First-principles data

Formula & Functional & Remark & n-type barrier height [eV] & p-type barrier height [eV] \\
\hline
α-Al(111) contact on rhombohedral LaCuO₂(01-12) & r2SCAN+rVV10 with HSE06 band edges & this method failed a lab check: a barrier's change between two metals on one substrate & 1.10 & 2.72 \\
hexagonal zinc(0001) contact on trigonal silicon nitride (10-10) & r2SCAN+rVV10 with HSE06 band edges & this method failed a lab check: a barrier's change between two metals on one substrate & 3.90 & 2.24 \\